Simulation summary

clean W(110) surface, surface W atom (bonded to H and 10 W, and to C and Ga of the adsorbate; level with the adsorbate-free surface's top heavy atom) beside reacted GaEt3 (split into C4H10Ga (on W) and C2H5 (on W)), surface coverage 0.88 nm⁻² / RPBE ΔSCF on r2SCAN+rVV10 geometries (remark: its lab check passed, but had no case like this; other products may be lower) / BE(W 4f7/2) relative to the Fermi edge with single-line experimental calibration: 31.29 eV / ΔEB(W 4f7/2) relative to the substrate line: -0.11 eV